First-principles data

| compound | space group | system | method | formation energy per atom [eV per atom] |
|---|---|---|---|---|
| Tl2Cu2ZrTe4 | P42/nnm | spin-paired calculation | r2SCAN | -0.50 |
| Li2PbO2 | Pmn21 | - | r2SCAN | -1.65 |
| CsTaTe3 | Ima2 | - | r2SCAN | -0.71 |
| AgHgAuS2 | P21 | - | r2SCAN | -0.15 |
| ScTiSi2 | Pmn21 | - | r2SCAN | -0.79 |
| RbMn2CrO6 | C2/m | - | r2SCAN | -2.16 |
| Li3Be2In2F13 | P312 | - | r2SCAN | -3.08 |
| Li3AgF5 | R-3c | - | r2SCAN | -2.33 |
| ordered PbZr0.5Ti0.5O3 | I4mm | - | r²SCAN+rVV10 | -2.67 |
| YAcS3 | Pnma | - | r2SCAN | -2.48 |
| BiAuS2 | C2/c | - | r²SCAN+rVV10 | -0.23 |
| K2NiO3 | Cmcm | - | r²SCAN+U | -1.21 |